Formula, Symmetry, System, expt., Theory, Work function [eV]
YSc2Mg2, I4/mmm, (101) face, -, r²SCAN, 3.3
TiTc2Sb, Fm-3m, (311) surface, -, r²SCAN+rVV10, 3.9
Tb2MgGa2, P4/mbm, (211) face, -, r²SCAN, 3.6
Cu2InSe2S, P-3m1, (0001) face, -, r²SCAN, 4.1
Ti4Nb3Mo2, P-1, (22-1) face, -, r²SCAN, 4.5
Sc2GaP, Cmcm, (111) surface, -, r²SCAN, 4.0
Ag8Al3, C2/m, (20-5) face, -, r²SCAN, 4.3
Fe5CoAl6, P2/m, (20-1) face, -, r²SCAN, 4.6
Y4Co4Ga, C2/m, (31-1) surface, -, r²SCAN, 3.4
TmIr2, Fd-3m, (311) surface, -, r²SCAN, 4.1
tricopper germanide, Pm-3m, (211) face, "Cu3Ge (Pmmn): work function = 4.47 eV (epitaxial film on sapphire, average value, Kelvin probe force microscopy)", r²SCAN, 4.6
Y2Zr3Ge4, Pnma, (001) face, -, r²SCAN+rVV10, 3.8
CrPd8, I4/mmm, (110) face, -, r²SCAN, 5.0
CrSi2-type tantalum digermanide, -, (11-21) face, -, r²SCAN, 4.4
PtAs, P-3m1, (0001) face, -, r²SCAN, 4.5
BaAg3Te3, P6_3/m, (21-30) face, -, r²SCAN, 5.0